Computed values

DFT (r2SCAN) predicts that BiInAuNi3 (#156) has a lattice parameter a of 4.447 Å and a c-axis lattice parameter of 5.452 Å.

DFT (r2SCAN) gives neutral antisite Mo on the W sublattice (Mo_W) in ordered Ta3W0.5Mo0.5 (#139) (32-atom supercell) an avg. 1NN radial relaxation around the defect (+ outward, − inward) of -0.006 Å and a max. displacement of host atoms of 0.014 Å.

hybrid DFT (HSE06) gives substitutional N on the C site (N_C) (site 3 of 4) in Ti5ZrC6 (#123) (1 in every 24 substituted) an electronic density of states near the Fermi level (within about 0.4 eV) of 0.109 states/eV per atom.

r2SCAN+rVV10 predicts that a neutral Zr vacancy in a sheet of ZrSHBr (48-atom cell) (remark: doubtful) has an E_vac − E_VBM of 5.25 eV.

hybrid DFT (HSE06) predicts that GaPtSi (#216) has an electronic density of states near the Fermi level (within about 0.4 eV) of 0.286 states/eV per atom.

DFT-PBEsol gives the (100) surface of BaInAs (Pnma) (7.8 Å film) (remark: doubtful) an electronic density of states near the Fermi level (within about 0.2 eV) of 0.421 states/eV per atom.

DFT-PBEsol predicts that Cd substituting for Ti in L12 TiPd3 (Pm-3m) (1 in 8) has an electronic density of states near the Fermi level (within about 0.4 eV) of 0.330 states/eV per atom.

hybrid DFT (HSE06) gives a neutral vacant Al site (Va_Al) (site 1 of 2) in Al2Ga5InSb8 (#1) (32-atom supercell) a calculated largest Eg near the Fermi energy of 0.262 eV and a calculated energy of the lowest unoccupied state relative to the highest occupied state of 0.000 eV.